Computed values

vacant Ga site holding 2 added H near the interface between amorphous Al₂O₃ and the amorphous InGaZnO₄ beneath it, 2.2 Å deep in a-InGaZnO₄, measured from interface 1 | HSE (remark: one site in one model; includes a wider rearrangement of the stack; not checked against measurements) | energy gained by binding 2 separate interstitial H atoms from 4.7 Å into a-InGaZnO₄ (positive if bound), EF at the middle of the a-InGaZnO₄ band gap: -0.31 eV
InAs (F-43m) with Ti replacing 3.12% of the In atoms (5.6×10²⁰ cm⁻³), periodic neutral doping, host r2SCAN-rVV10 lattice, site symmetry -42m, without spin-orbit coupling | r²SCAN (remark: not checked against measurements; another form is close in energy, and other methods may prefer it) | ΔEV on doping (host-core aligned): -0.099 eV | retained spectral weight at the valence band maximum (VBM): 89 % | Ti character of the VBM: 4.0 % | difference in valence band edge energy between spin channels (minority minus majority): 0.014 eV | shift of the conduction band minimum on doping, referenced to the host atomic cores: 0.097 eV | spectral weight retained by the conduction band edge: 96 %
wurtzite ZnO [P63mc], interstitial C, charge +1, 1 unpaired electron, no free-carrier scattering, 1e20 defects/cm³ | HSE06 (partly with r²SCAN force constants) + T-matrix and Boltzmann transport (remark: the same calculation in r2SCAN missed its lab check on dopants that give free carriers; the defect's scattering is probably a little low; leaves out scattering by the defect's spin or reorientation; from a small supercell, whose images affect the defect strongly; rough, as an atom is too loosely held to be harmonic) | mean defect scattering rate of 1.5 THz phonons: 4.1 ns⁻¹ | mean defect scattering rate of 2 THz phonons: 32 ns⁻¹ | mean defect scattering rate of 3 THz phonons: 77 ns⁻¹ | mean defect scattering rate of 4 THz phonons: 71 ns⁻¹
amorphous-phase Ga₂O₃, Ga atom (with a share of the trapped electrons; neighbours O at 1.95, 1.97 and 1.98 Å; nearest metal Ga at 2.47 Å; 2.58 Å from the defect) at interstitial H (charge -1; as a hydroxyl; nearest metals Ga at 2.4 Å, Ga at 2.4 Å, Ga at 2.6 Å, Ga at 2.6 Å and Ga at 2.6 Å) | LAK ΔSCF on r²SCAN geometries (remark: not checked against measurements; a learned potential made the glass; metals trap two of the electrons; includes a lasting rearrangement of the glass; without the cell's charged background, about 0.2 eV higher per unit of positive charge) | gallium 2p core-level binding energy minus its mean value in the film without defects: -0.43 eV
4H-SiC, S_C-Cᵢ complex, ground-state configuration in each charge state | HSE (remark: not checked against measurements) | algebraically smallest eigenvalue of Pij, the elastic dipole tensor, in the +1 charge state with EF at the valence-band edge (positive if the crystal expands): 12.3 eV | intermediate principal double-force moment of the defect (elastic dipole, positive = expansive), charge +1, Fermi level at the top of the valence band: 25.1 eV | highest elastic dipole principal value for the defect with charge +1, Fermi level at the top of the valence band (expansion positive): 53.3 eV
reaction Cu(P(CH3)3)(Cp)* + H* → Cu(P(CH3)3)* + CpH* on Al/Cu-terminated θ-CuAl2(101) | harmonic transition-state theory on optB88-vdW//rev-vdW-DF2 (remark: the same calculation in rev-vdW-DF2 missed its lab check on barriers; only an estimate, as no saddle converged) | log10 of the reverse rate constant in s⁻¹ at 300 °C, per site at unit coverages: 4.7
solid C16H48SeSi8 (SMILES C[Si](C)(C)[Si]1([Si](C)(C)C)[Se][Si]([Si](C)(C)C)([Si](C)(C)C)[Si](C)(C)[Si]1(C)C), molecular crystal, SG P2/c, 2 f.u./primitive cell | PBE0-D4//rev-vdW-DF2 (remark: the same calculation in rev-vdW-DF2 missed its lab check on differences between like compounds) | static energy of sublimation ΔE_sub, phonons and molecular vibrations excluded: 120.2 kJ mol⁻¹ | estimated sublimation enthalpy ΔH_sub at 298 K (static ΔE_sub − 2RT): 115.3 kJ mol⁻¹ | van der Waals (D4) contribution to the static-lattice sublimation energy: 145.7 kJ mol⁻¹
near-interfacial V_O defect with one S atom added, a-SiO₂ on a-InGaZnO₄, 3.3 Å deep in a-InGaZnO₄, measured from interface 1 | HSE (remark: one site in one model; one charge is only metastable; the glass itself may hold the carrier; the passivant doesn't stay bonded at the defect; includes a wider rearrangement of the stack; an unsure charge correction; this method missed its lab check) | +6/+5 CTL referenced to the VBM of amorphous InGaZnO₄: 3.51 eV
bare Cu2O(111), C atom (bonded to O and Mo, and to Cu of the surface) of intact adsorbed Mo(CO)6, coverage 0.81 per nm² | r²SCAN ΔSCF on r²SCAN+rVV10 geometries (remark: not checked against measurements; another termination may be more stable; the surface is metastable, as it has a lower form; partly dissociated, with a bond stretched by over 18%; includes a rearrangement of the slab; a bond of the surface opens) | initial-state part of the C 1s shift (relative to C bonded to O and Mo in gaseous hexacarbonylmolybdenum): 0.42 eV
Ta at the Σ3 (112)[1-10] symmetric tilt grain boundary in bcc W, one solute atom per 0.74 nm² | RPBE (remark: the same calculation in r2SCAN missed its lab check) | energy change on moving the solute from a substitutional site in bulk W to the most stable segregation site: 0.03 eV
unsupported (111) thin film of fluorite-structured CeO₂ (Fm-3m) with 6 cation layers, 1×2 lateral cell (102 Å²), no adsorbates, 1 substitutional Zr at Ce sites, dopants in the subsurface cation layer | r²SCAN on r²SCAN+rVV10 geometries (remark: not checked against measurements) | solution energy (taking up monoclinic ZrO2 and giving off fluorite CeO2): 0.560 eV per Zr | doping-induced shift of the dopant-side vacuum level relative to the far-side vacuum level: 0.00 eV
MgF₂ [P4₂/mnm], rutile-type, [001] shear of (010) planes, otherwise stress-free | r²SCAN | Mg-F bond length (most elongated bond of this type) under a shear strain of 17.5%: 2.005 angstrom | Mg-F bond length (most elongated bond of this type) under a shear strain of 21%: 2.018 angstrom | Mg-F bond length (most elongated bond of this type) under a shear strain of 24.5%: 2.034 angstrom | Mg-F bond length (most elongated bond of this type) under a shear strain of 28%: 2.051 angstrom | Mg-F bond length (most elongated bond of this type) under a shear strain of 31.5%: 2.071 angstrom | Mg-F bond length (most elongated bond of this type) under a shear strain of 35%: 2.095 angstrom
amorphous mixed oxide of indium, gallium and zinc in the atomic proportions 1:4:1, In atom (bonded to 5 O at 2.04 to 2.29 Å), melt-quench model no. 4, without defects | LAK on r²SCAN geometries (remark: such values missed their lab check, which had only other elements; a learned potential made the glass) | ¹¹⁵In quadrupole coupling C_Q (eQV_zz/h): -328 MHz
VN [P6̄m2], one Cl atom captured by the N monovacancy, chlorine with 6 V and 8 N in its coordination shell | PBEsol on rescaled r²SCAN geometries (remark: not checked against measurements; the lowest interstitial has a host atom off its site, which may take a high barrier to reach; in the undisturbed crystal it would dissolve less, bind to vacancies much more strongly and perhaps move faster; the small cell strains the interstitial, raising its energy) | ZPE-uncorrected E_bind(Cl_i–vacancy) with attraction taken as positive: 8.13 eV | Cl–vacancy binding energy (relative to interstitial Cl, positive for attraction, with r2SCAN ZPE correction): 8.13 eV
uncovered (0001) face of ruthenium, gain peak (mostly the bend of CH bonded to two C and O) in the infrared difference spectrum (after less before, reacting groups only, field normal to the surface, 20 cm-1 line width) of the step AlMe2(OiPr) → AlMe(OiPr)* + Me*, cell area 1.0 nm² | r²SCAN+rVV10 (remark: not checked against measurements; the product may have lower forms) | per-cell gain in infrared absorption intensity, given as that of one equally tall line: 3.3 km/mol
monoclinic (P21/c) Hf0.5Zr0.5O2 with La on 9.38% of the cation sites and P on 9.38% of the cation sites, stress-free, one quasi-random Hf13Zr13La3P3O64 cell | GGA-PBEsol | εr^S (static, mean): 22.7 | lowest principal static dielectric constant at constant strain: 19.2 | ε2^S (static, ε1^S ≤ ε2^S ≤ ε3^S, principal values): 21.2 | largest principal static relative permittivity ε^S: 27.7
amorphous In-Zn oxide (In:Zn = 2:1), O atom (bonded to 4 In; 2.95 Å from the defect) at interstitial H (charge -1; as H on metal; nearest metals In at 1.8 Å, In at 1.9 Å, Zn at 2.6 Å, In at 3.2 Å and Zn at 3.5 Å) | r²SCAN (remark: not checked against measurements; a learned potential made the glass; usually not the lowest form at this charge; without the cell's charged background, about 0.2 eV higher per unit of positive charge; with the core hole its sign may differ) | initial-state O 1s core-level shift (CLS) from the mean O binding energy in the defect-free film: 0.09 eV | O 1s binding energy shift in the initial-state approximation, relative to the same atom without the defect: -0.05 eV
(1̄11) facet of monoclinic HfO₂ hydroxylated to 2.3 terminal and 2.3 bridging OH sites per nm², band of the antisymmetric Mo-C stretch of C bonded to Mo and O (the lower in wavenumber of 2 such; 2 modes per cell) at the reacting site after the step Mo(CO)6 → Mo(CO)5* + CO, cell area 1.3 nm² | rev-vdW-DF2 (remark: the product may have lower forms) | mean length of the bonds involved in the stretch: 2.072 angstrom
bare Pt(111), O atom (in C4O4W; bonded to C; one of 4 alike) of the adsorbed product of the step W(CO)5* → W(CO)4* + CO* (earlier: W(CO)6 dissociates at its bond to CO), coverage 0.94 per nm² | PBEsol ΔSCF on r²SCAN+rVV10 geometries (remark: its lab check passed, but had no case like this; the program warned about the relaxation's electronic state; the product may have lower forms) | EB(O 1s) (EF = 0, calibrated to one experimental line): 531.66 eV
amorphous oxide of In and Ga in the atomic ratio 1:2, Ga atom (bonded to 5 O; 3.14 Å from the defect) at interstitial H (charge -1; as H on metal; nearest metals Ga at 1.5 Å, Ga at 2.5 Å, Ga at 3.0 Å, Ga at 3.1 Å and Ga at 3.3 Å) | LAK on r²SCAN geometries (remark: such values missed their lab check; a learned potential made the glass; usually not the lowest form at this charge) | ⁷¹Ga quadrupolar coupling constant C_Q: -13.5 MHz
a-InGaZnO₄ model prepared by cooling at 270 K/ps, hydroxyl's O at interstitial H (charge -1; with two electrons trapped on metals) | LAK ΔSCF on r²SCAN geometries (remark: a learned potential made the glass; without the cell's charged background, about 0.2 eV higher per unit of positive charge; some sites may ionize in a larger cell; some sites aren't minima in HSE06; most sites include a lasting rearrangement of the glass; most sites are probably less stable than at charge +1) | mean O 1s core-level binding-energy shift over 34 sites (relative to the O mean in the defect-free film): 1.28 eV | Eb(O 1s, lowest of 34 sites) − Eb(O 1s, defect-free film mean): 0.09 eV | O 1s chemical shift with respect to the average O 1s binding energy in the defect-free film, highest of 34 sites: 2.25 eV | average O 1s BE shift for the 6 sites with 2 In and 1 Zn nearest neighbors (vs. the O mean in the defect-free film): 1.05 eV
SiO₂(101) (α-cristobalite, 4.9 single silanols/nm²), loss peak (mostly the O-H stretch of weakly hydrogen-bonded OH bonded to Si; the higher in wavenumber of 2 such) in the infrared difference spectrum (after less before, reacting groups only, field normal to the surface, 20 cm-1 line width) of the step O-H* + Ir(EtCp)(cod) → O-Ir(cod)* + EtCpH (cod = 1,5-cyclooctadiene), cell area 1.6 nm² | r²SCAN+rVV10 (remark: such values missed their lab check in r2SCAN+rVV10; the product may have lower forms) | harmonic normal-mode frequency: 3773 1/cm
MgO [Fm3̄m], Na_Mg-V_Mg complex, charge -1, spin 1, about C2v symmetry, nucleus: Mg with 6 O at 2.02 to 2.16 Å, 2.02 Å from the atom with the most spin, mean of 2 alike | r²SCAN on HSE06 geometries (remark: the isotropic part lacks core polarization) | isotropic hyperfine constant a(²⁵Mg): 1.35 MHz | ²⁵Mg axial hyperfine parameter b (A∥ = a + 2b): -0.12 MHz
gaseous Cu(acac)(PF3), name: (acetylacetonato)(trifluorophosphine)copper | binary-encounter-Bethe (BEB) theory on G0W0 levels//ωB97X-D3(BJ) (remark: not checked against measurements) | total electron-impact ionization cross section at 10 eV: 0.354 Å² | total electron-impact ionization cross section at 12 eV: 1.11 Å² | total electron-impact ionization cross section at 15 eV: 2.76 Å² | total electron-impact ionization cross section at 20 eV: 7.01 Å² | total electron-impact ionization cross section at 30 eV: 14.4 Å² | total electron-impact ionization cross section at 50 eV: 21.7 Å²